formula; space group; case; functional; remark; result
PtNbS2Se2; P3m1, No. 156; -; DFT-LDA; -; density of states within about 0.2 eV of the Fermi level 0.516 states/eV per atom
Zr2MoRu3Si3; Amm2; -1% uniaxial strain along [100]; GGA-PBEsol; -; "density of states within about 0.2 eV of the Fermi level 0.587 states/eV per atom; energy relative to the unstrained cell 0.674 meV/atom; uniaxial stress, positive in tension -1.476 GPa"
ReMoS4; -; 2D sheet, -1.5% in-plane biaxial strain; DFT-LDA; -; "density of states within about 0.2 eV of the Fermi level 0.455 states/eV per atom; energy relative to the unstrained cell 4.534 meV/atom; mean in-plane stress, positive in tension -2.069 N/m"
L12 NiAu3; -; -; r²SCAN; doubtful; density of states within about 0.2 eV of the Fermi level 0.578 states/eV per atom
Co3Mo3Ta2; Amm2, No. 38; under an applied pressure of 10 GPa; GGA-PBEsol; -; density of states within about 0.2 eV of the Fermi level 1.213 states/eV per atom
Ga4N2PAs; Pm, No. 6; -; GGA-PBE; -; density of states within about 0.2 eV of the Fermi level 0.104 states/eV per atom
Ru2PbBaO6; Imm2, No. 44; -; revPBE; -; "density of states within about 0.2 eV of the Fermi level 0.394 states/eV per atom; spin polarisation near the Fermi level -41.07 %; largest spin moment on one atom 1.038 μB"
Cu3CS; Pmmm, No. 47; -; DFT-LDA; -; density of states within about 0.2 eV of the Fermi level 0.620 states/eV per atom
TiZr2N; P63/mmc, No. 194; -; r²SCAN; -; density of states within about 0.2 eV of the Fermi level 0.730 states/eV per atom
CdH2; Fm-3m, No. 225; -; r²SCAN; -; "density of states within about 0.2 eV of the Fermi level 0.260 states/eV per atom; mean Fermi velocity 4.320 10⁵ m/s"
Au4VO4; I-42m; +3% uniaxial strain along [001], other dimensions held; GGA-PBEsol; -; "density of states within about 0.2 eV of the Fermi level 0.375 states/eV per atom; energy relative to the unstrained cell 4.739 meV/atom; uniaxial stress, positive in tension 3.710 GPa"
SnCuNi2; F-43m, No. 216; under an applied pressure of 4.5 GPa; r2SCAN+rVV10; -; "density of states within about 0.2 eV of the Fermi level 0.509 states/eV per atom; mean Fermi velocity 6.668 10⁵ m/s"
NbMoN2; P-3m1; -; r²SCAN; -; density of states within about 0.2 eV of the Fermi level 0.374 states/eV per atom
AlPN2; Pmma, No. 51; -; rev-vdW-DF2; -; density of states within about 0.2 eV of the Fermi level 0.253 states/eV per atom
Sn4Au; Ccce, No. 68; same cell size and shape as IrSn4; GGA-PBEsol; doubtful; density of states within about 0.2 eV of the Fermi level 0.393 states/eV per atom
Pt4GeSi3; Pm, No. 6; -; GGA-PBE; -; density of states within about 0.2 eV of the Fermi level 0.229 states/eV per atom
Sn2ScSrSi2; Amm2, No. 38; under biaxial strain of -0.5% in the (001) plane; GGA-PBEsol; -; "density of states within about 0.2 eV of the Fermi level 0.438 states/eV per atom; mean in-plane stress, positive in tension -0.561 GPa"
BiHgO2; P4mm, No. 99; under an applied pressure of 8 GPa; r²SCAN; -; "density of states within about 0.2 eV of the Fermi level 0.842 states/eV per atom; mean Fermi velocity 1.951 10⁵ m/s"
Ti2MoN3; I4/mmm; at 16 GPa; GGA-PBE; -; density of states within about 0.2 eV of the Fermi level 0.511 states/eV per atom
NiZr2; I4/mcm, No. 140; -; TPSS; -; density of states within about 0.2 eV of the Fermi level 1.010 states/eV per atom
Sn2Au3Cu3; Amm2, No. 38; -; GGA-PBEsol; -; density of states within about 0.2 eV of the Fermi level 0.268 states/eV per atom
ZnIr3N; Pm-3m, No. 221; -; PW91; -; density of states within about 0.2 eV of the Fermi level 0.776 states/eV per atom
ZrN; P63/mmc; -; RPBE; -; density of states within about 0.2 eV of the Fermi level 0.279 states/eV per atom
Sn2CuPdAg4; Pm, No. 6; under biaxial strain of +0.75% in the (001) plane; r²SCAN; -; density of states within about 0.2 eV of the Fermi level 0.290 states/eV per atom